When F(i) in W [Pm-3n, #223] (under 1 bar of F2, if no compound forms) is calculated with RPBE on rescaled r2SCAN geometries (remark: not checked against measurements), the log₁₀ solubility of F (F/host atomic ratio) at 100 °C is -39.0, the log₁₀ solubility of F (F/host atomic ratio) at 400 °C is -23.6 and the log₁₀ solubility of F (F/host atomic ratio) at 800 °C is -16.4. We ran RPBE on rescaled r2SCAN geometries on F(i) in Al2Pt [Fm-3m, #225] (under 1 bar each of HF and H2, if no compound forms) (remark: not checked against measurements; a lower, broken-up form of the interstitial isn't counted) and found that its log₁₀ solubility of F (F/host atomic ratio) at 100 °C is -21.5, its log₁₀ solubility of F (F/host atomic ratio) at 400 °C is -13.5 and its log₁₀ solubility of F (F/host atomic ratio) at 800 °C is -9.7. When F trapped at a vacancy in Ru [P63/mmc] (vacancies in equilibrium, under 1 bar of F2, if no compound forms) is calculated with r2SCAN+rVV10 on rescaled r2SCAN geometries (remark: not checked against measurements), the log₁₀ solubility of F (F/host atomic ratio) at 100 °C is -27.1, the log₁₀ solubility of F (F/host atomic ratio) at 400 °C is -16.7 and the log₁₀ solubility of F (F/host atomic ratio) at 800 °C is -11.8. When interstitial F in TiAl [P4/mmm] (under 1 bar each of HF and H2, if no compound forms) is calculated with r2SCAN+rVV10 on rescaled r2SCAN geometries (remark: not checked against measurements; run without spin, though r2SCAN would give the crystal moments), the log₁₀ solubility of F (F/host atomic ratio) at 100 °C is -13.0, the log₁₀ solubility of F (F/host atomic ratio) at 400 °C is -9.3 and the log₁₀ solubility of F (F/host atomic ratio) at 800 °C is -7.5. When F(i) in Ta [Im-3m, #229] (under 1 bar each of HF and H2, if no compound forms) is calculated with r2SCAN+rVV10 on rescaled r2SCAN geometries (remark: not checked against measurements), the log₁₀ solubility of F (F/host atomic ratio) at 100 °C is -15.1, the log₁₀ solubility of F (F/host atomic ratio) at 400 °C is -10.1 and the log₁₀ solubility of F (F/host atomic ratio) at 800 °C is -7.7. We ran r²SCAN on interstitial F in TaN [P-62m] (under 1 bar of F2, if no compound forms) (remark: not checked against measurements; beyond the dilute limit, so only a formal value) and found that its log₁₀ solubility of F (F/host atomic ratio) at 100 °C is 9.9, its log₁₀ solubility of F (F/host atomic ratio) at 400 °C is 3.2 and its log₁₀ solubility of F (F/host atomic ratio) at 800 °C is 0.2. When F(i) in Ag [Fm-3m, #225] (under 1 bar each of HF and H2, if no compound forms) is calculated with r2SCAN+rVV10 on rescaled r2SCAN geometries (remark: not checked against measurements), the log₁₀ solubility of F (F/host atomic ratio) at 100 °C is -24.7, the log₁₀ solubility of F (F/host atomic ratio) at 400 °C is -15.6 and the log₁₀ solubility of F (F/host atomic ratio) at 800 °C is -11.3. When F(i) in Ni [Fm-3m, #225] (ferromagnetic, under 1 bar each of HF and H2, if no compound forms) is calculated with PBEsol on rescaled RPBE geometries (remark: not checked against measurements), the log₁₀ solubility of F (F/host atomic ratio) at 100 °C is -67.0, the log₁₀ solubility of F (F/host atomic ratio) at 400 °C is -39.2 and the log₁₀ solubility of F (F/host atomic ratio) at 800 °C is -26.2. We ran RPBE on rescaled r2SCAN geometries on F(i) in AlNi3 [Pm-3m, #221] (under 1 bar of F2, if no compound forms) (remark: not checked against measurements; run without spin, though r2SCAN would give the crystal moments) and found that its log₁₀ solubility of F (F/host atomic ratio) at 100 °C is -19.3, its log₁₀ solubility of F (F/host atomic ratio) at 400 °C is -12.6 and its log₁₀ solubility of F (F/host atomic ratio) at 800 °C is -9.5. We ran RPBE on rescaled r2SCAN geometries on F(i) in Ti [P6_3/mmc, #194] (under 1 bar each of HF and H2, if no compound forms) (remark: not checked against measurements; beyond the dilute limit, so only a formal value) and found that its log₁₀ solubility of F (F/host atomic ratio) at 100 °C is 1.0 and its log₁₀ solubility of F (F/host atomic ratio) at 400 °C is -1.5. When F bound to a monovacancy in Mo [Im-3m, #229] (vacancies in equilibrium, under 1 bar of F2, if no compound forms) is calculated with PBEsol on rescaled r2SCAN geometries (remark: not checked against measurements), the log₁₀ solubility of F (F/host atomic ratio) at 100 °C is -19.6, the log₁₀ solubility of F (F/host atomic ratio) at 400 °C is -12.2 and the log₁₀ solubility of F (F/host atomic ratio) at 800 °C is -8.7. When F(i) in TiSi2 [Cmcm, #63] (under 1 bar of F2, if no compound forms) is calculated with r2SCAN+rVV10 on rescaled r2SCAN geometries (remark: not checked against measurements), the log₁₀ solubility of F (F/host atomic ratio) at 100 °C is -9.0, the log₁₀ solubility of F (F/host atomic ratio) at 400 °C is -6.9 and the log₁₀ solubility of F (F/host atomic ratio) at 800 °C is -5.8. We ran RPBE on rescaled r2SCAN geometries on interstitial F in ZrN [Fm-3m] (under 1 bar each of HF and H2, if no compound forms) (remark: not checked against measurements) and found that its log₁₀ solubility of F (F/host atomic ratio) at 100 °C is -47.7, its log₁₀ solubility of F (F/host atomic ratio) at 400 °C is -28.8 and its log₁₀ solubility of F (F/host atomic ratio) at 800 °C is -19.9. We ran RPBE on rescaled r2SCAN geometries on F bound to a monovacancy in Rh [Fm-3m, #225] (vacancies in equilibrium, under 1 bar of F2, if no compound forms) (remark: not checked against measurements) and found that its log₁₀ solubility of F (F/host atomic ratio) at 100 °C is -20.5, its log₁₀ solubility of F (F/host atomic ratio) at 400 °C is -12.3 and its log₁₀ solubility of F (F/host atomic ratio) at 800 °C is -8.5. When F(i) in TaC [Fm-3m, #225] (F takes a site of C and pushes that atom out, under 1 bar each of HF and H2, if no compound forms) is calculated with r²SCAN (remark: not checked against measurements), the log₁₀ solubility of F (F/host atomic ratio) at 100 °C is -75.5, the log₁₀ solubility of F (F/host atomic ratio) at 400 °C is -43.4 and the log₁₀ solubility of F (F/host atomic ratio) at 800 °C is -28.4. When F(i) in Al3Ru2 [I4/mmm, #139] (under 1 bar of F2, if no compound forms) is calculated with r2SCAN+rVV10 on rescaled r2SCAN geometries (remark: not checked against measurements), the log₁₀ solubility of F (F/host atomic ratio) at 800 °C is -2.0. We ran r²SCAN on F(i) in Ta2N [P-31m, #162] (under 1 bar of F2, if no compound forms) (remark: not checked against measurements; beyond the dilute limit, so only a formal value) and found that its log₁₀ solubility of F (F/host atomic ratio) at 100 °C is 0.5 and its log₁₀ solubility of F (F/host atomic ratio) at 400 °C is -1.9.